Computed values

We ran LDA on YAlN2 (P3m1) (+1.5% biaxial strain in the (0001) plane) and found that its me* is 0.25 m_0.

We ran r2SCAN on ZrSiC2 (P3m1) (-1.5% equibiaxial strain in (0001)) and found that its lattice parameter along the a axis is 3.327 Å, its c-axis length is 5.487 Å, its density is 4.524 g/cc, its average nearest-neighbour interatomic distance is 1.949 Å, its smallest first-neighbour distance of silicon is 1.856 Å and its longest Si–neighbour distance in the first coordination sphere is 1.991 Å.